First-principles data

formula  system  theory  remark  isotropic ¹¹⁵In HFCC [MHz]  weakest principal hyperfine coupling to the indium-115 nucleus [MHz]  intermediate-magnitude principal value of the ¹¹⁵In hyperfine tensor [MHz]  principal hyperfine parameter A_ii of ¹¹⁵In (largest in magnitude) [MHz]
low-density amorphous InGaZnO₄ (5.24 g/cm³)  In atom (neighbours O at 2.10, 2.10, 2.12, 2.19 and 2.23 Å; nearest metal Zn at 2.98 Å; 3.66 Å from the defect) at an O vacancy holding one H (charge 0; as H on metal; the missing O was bonded to 1 In, 1 Ga and 1 Zn; nearest metals Zn at 1.9 Å, In at 2.3 Å, Ga at 3.2 Å, In at 3.7 Å and In at 3.8 Å)  LAK on r2SCAN geometries  not checked against measurements; a learned potential made the glass; it may ionize in a larger cell; the isotropic part lacks core polarization; this form is never the stable one in HSE06  436  432  433  443